DFT (r2SCAN) run on LaMg2Al2 (space group I4/mmm) finished: formation enthalpy = -0.30 eV/atom